Calculated properties

Sc6SnSe3S2 in C2/m by r2SCAN => unscreened free-carrier plasma energy ħω_p 2.63 eV, minimum Drude plasma frequency over polarization directions 1.96 eV, lowest volume plasmon energy Ep 17.92 eV, negative of the ratio of the real to the imaginary part of the permittivity at 633 nm 0.03, solar absorptance of an opaque sample 51 %, T_vis of a 10 nm film 46 %
Pd4CuAl in Cmmm by r2SCAN => unscreened free-carrier plasma energy ħω_p 5.92 eV, minimum Drude plasma frequency over polarization directions 5.31 eV, negative of the ratio of the real to the imaginary part of the permittivity at 633 nm 0.58, solar absorptance of an opaque sample 34 %, T_vis of a 10 nm film 30 %, hyperbolic spectral bandwidth Δ(ħω) 0.00 eV
Zr8Sn in I4/mmm by r2SCAN => unscreened free-carrier plasma energy ħω_p 3.05 eV, minimum Drude plasma frequency over polarization directions 2.91 eV, lowest volume plasmon energy Ep 16.33 eV, negative of the ratio of the real to the imaginary part of the permittivity at 633 nm 0.18, solar absorptance of an opaque sample 37 %, T_vis of a 10 nm film 22 %
Sc3Mg2Pd3 in P63/mcm by r2SCAN => unscreened free-carrier plasma energy ħω_p 2.99 eV, minimum Drude plasma frequency over polarization directions 2.85 eV, lowest volume plasmon energy Ep 10.00 eV, negative of the ratio of the real to the imaginary part of the permittivity at 633 nm 0.64, solar absorptance of an opaque sample 36 %, T_vis of a 10 nm film 35 %
SrMg6Sn2 in P4/mmm by r2SCAN => unscreened free-carrier plasma energy ħω_p 4.75 eV, minimum Drude plasma frequency over polarization directions 4.59 eV, lowest volume plasmon energy Ep 11.58 eV, negative of the ratio of the real to the imaginary part of the permittivity at 633 nm 0.52, solar absorptance of an opaque sample 34 %, T_vis of a 10 nm film 18 %
Mg2PtAl3 in P63/mmc by r2SCAN => unscreened free-carrier plasma energy ħω_p 5.23 eV, minimum Drude plasma frequency over polarization directions 4.90 eV, lowest volume plasmon energy Ep 16.52 eV, solar absorptance of an opaque sample 37 %, T_vis of a 10 nm film 15 %, hyperbolic spectral bandwidth Δ(ħω) 0.00 eV
La6Pd13Zn4 in Im-3m by r2SCAN => unscreened free-carrier plasma energy ħω_p 2.58 eV, lowest volume plasmon energy Ep 10.96 eV, negative of the ratio of the real to the imaginary part of the permittivity at 633 nm 0.11, solar absorptance of an opaque sample 45 %, T_vis of a 10 nm film 31 %, mean imaginary part of the interband dielectric function from 800 to 2500 nm 38
Zr4MoIn3 in P4/mmm by r2SCAN => unscreened free-carrier plasma energy ħω_p 3.06 eV, minimum Drude plasma frequency over polarization directions 1.29 eV, lowest volume plasmon energy Ep 13.97 eV, solar absorptance of an opaque sample 44 %, T_vis of a 10 nm film 20 %, hyperbolic spectral bandwidth Δ(ħω) 0.00 eV
Ru3Pt2 in C2/m by r2SCAN => unscreened free-carrier plasma energy ħω_p 6.64 eV, minimum Drude plasma frequency over polarization directions 6.30 eV, negative of the ratio of the real to the imaginary part of the permittivity at 633 nm 0.70, solar absorptance of an opaque sample 21 %, T_vis of a 10 nm film 8 %, hyperbolic spectral bandwidth Δ(ħω) 0.00 eV
MgZrMo in P4/nmm by r2SCAN => unscreened free-carrier plasma energy ħω_p 4.59 eV, minimum Drude plasma frequency over polarization directions 2.71 eV, lowest volume plasmon energy Ep 11.89 eV, solar absorptance of an opaque sample 36 %, T_vis of a 10 nm film 18 %, hyperbolic spectral bandwidth Δ(ħω) 0.00 eV
ZrP2 in I4/mcm by r2SCAN => unscreened free-carrier plasma energy ħω_p 3.19 eV, minimum Drude plasma frequency over polarization directions 2.94 eV, lowest volume plasmon energy Ep 19.91 eV, interband absorption onset energy 0.67 eV, solar absorptance of an opaque sample 58 %, T_vis of a 10 nm film 29 %
LaAg2In3 in Immm by r2SCAN => unscreened free-carrier plasma energy ħω_p 3.29 eV, minimum Drude plasma frequency over polarization directions 2.83 eV, lowest volume plasmon energy Ep 11.28 eV, negative of the ratio of the real to the imaginary part of the permittivity at 633 nm 0.62, solar absorptance of an opaque sample 33 %, T_vis of a 10 nm film 23 %
CuIn3 in P21/m by r2SCAN => unscreened free-carrier plasma energy ħω_p 7.82 eV, minimum Drude plasma frequency over polarization directions 6.76 eV, lowest volume plasmon energy Ep 11.58 eV, negative of the ratio of the real to the imaginary part of the permittivity at 633 nm 1.4, solar absorptance of an opaque sample 16 %, T_vis of a 10 nm film 12 %
Ca3Ag2 in P4/mbm by r2SCAN => unscreened free-carrier plasma energy ħω_p 3.95 eV, minimum Drude plasma frequency over polarization directions 3.80 eV, lowest volume plasmon energy Ep 4.02 eV, spectral width of the transmission window above the plasmon 0.00 eV, negative of the ratio of the real to the imaginary part of the permittivity at 633 nm 1.7, solar absorptance of an opaque sample 25 %
La6As2TeSe3 in C2/m by r2SCAN+rVV10 => unscreened free-carrier plasma energy ħω_p 3.57 eV, minimum Drude plasma frequency over polarization directions 3.21 eV, lowest volume plasmon energy Ep 1.62 eV, spectral width of the transmission window above the plasmon 0.00 eV, solar absorptance of an opaque sample 56 %, T_vis of a 10 nm film 72 %
Mg5Au4 in P63/mcm by r2SCAN => unscreened free-carrier plasma energy ħω_p 5.92 eV, minimum Drude plasma frequency over polarization directions 5.67 eV, lowest volume plasmon energy Ep 8.95 eV, negative of the ratio of the real to the imaginary part of the permittivity at 633 nm 1.8, solar absorptance of an opaque sample 17 %, T_vis of a 10 nm film 26 %